We ran r2SCAN with HSE06 band edges on Sb on Te's site in Ta2O3(TeO3)2 (P21/c) (site 4e at 0.13 0.64 0.82) and found that its trap level Et − Ev (0/−1) is 1.35 eV and its trap depth Ec − Et (0/−1) is 3.33 eV.
We ran r2SCAN+rVV10 on Ge and Si on each other's sites in GeSiS3 (P21/c) (charge: 0) and found that its ΔE for site exchange of a nearby atom pair is 1.58 eV.
When the (101̄) surface of MoO₆Sr₃ (P2₁/c, No. 14) (O-terminated, with O, O and Sr beneath, from the bulk band edges) is calculated with HSE06, the ionization potential (IP) is 6.61 eV.
We ran r²SCAN on the (101̄0) surface of B₂Ru₃Yb (P6/mmm, No. 191) (YbRu-terminated, with B beneath) and found that its workfunction is 3.77 eV.